DFT results

We ran DFT (PBE) on SrCaNi5Zn5 (Cmm2) (ε_[100] = -1.5%, uniaxial) and found that its unit cell dimension a is 5.240 Å, its cell length b is 9.107 Å, its lattice parameter c is 7.999 Å, its density is 6.509 g/cc, its average distance from each atom to its closest neighbor is 2.581 Å and its distance from zinc to the closest atom in its first coordination shell is 2.483 Å. When VCl3 (R-3) (+1.5% (0001) biaxial strain) is calculated with rVV10 (remark: not the ground state), the unit cell dimension a is 6.105 Å, the lattice parameter c is 17.04 Å, the density is 2.849 g/cc, the average distance from each atom to its closest neighbor is 2.400 Å, the distance from chlorine to the closest atom in its first coordination shell is 2.400 Å and the maximum first-shell bond length around chlorine is 2.403 Å. Experimentally, unstrained VCl3 (BiI3 type, R-3) has a = 6.012 Å. Experimentally, unstrained VCl3 (R-3) has a density of 2.82 g/cm³ (293 K, pyknometry). When NbSSe (P-6m2) (+1.5% uniaxial strain along [1-100]) is calculated with PBE+D3(BJ), the unit cell dimension a is 3.392 Å, the lattice parameter c is 12.17 Å, the density is 5.640 g/cc, the average distance from each atom to its closest neighbor is 2.529 Å, the distance from sulfur to the closest atom in its first coordination shell is 2.477 Å and the maximum first-shell bond length around sulfur is 2.488 Å. We ran DFT (r2SCAN) on Pb3ZrTi2O9 (Pmm2) (-1% (001) biaxial strain) and found that its unit cell dimension a is 3.942 Å, its cell length b is 11.72 Å, its lattice parameter c is 4.412 Å, its density is 7.760 g/cc, its average distance from each atom to its closest neighbor is 2.018 Å and its distance from oxygen to the closest atom in its first coordination shell is 1.758 Å. When VAg3 (Pm-3m) is calculated with DFT (PBE), the unit cell dimension a is 4.130 Å, the density is 8.828 g/cc and the average distance from each atom to its closest neighbor is 2.920 Å. When ordered Cd0.5Hg0.5S0.5Te0.5 (P3m1) (-1% (0001) biaxial strain) is calculated with DFT (PBEsol), the unit cell dimension a is 4.330 Å, the lattice parameter c is 7.230 Å, the density is 6.687 g/cc, the average distance from each atom to its closest neighbor is 2.598 Å, the distance from sulfur to the closest atom in its first coordination shell is 2.512 Å and the maximum first-shell bond length around sulfur is 2.612 Å. We ran PBE+U on CoMnSbO6 (P42nm) and found that its unit cell dimension a is 4.586 Å and its lattice parameter c is 9.156 Å. When CoPt4Ni3Si8 (Pm) is calculated with DFT (PBE), the unit cell dimension a is 5.392 Å, the cell length b is 3.471 Å, the lattice parameter c is 11.73 Å, the density is 9.382 g/cc, the average distance from each atom to its closest neighbor is 2.344 Å and the conventional unit cell angle β is 90.10 deg.